Computed values

BiPO4 in C2/c by r2SCAN+rVV10 → highest AO figure of merit for longitudinal acoustic waves 1.55 10⁻¹⁵ s³/kg, largest Brillouin scattering figure of merit n⁷p²/ρv 44.8 10⁻⁹ m² s/kg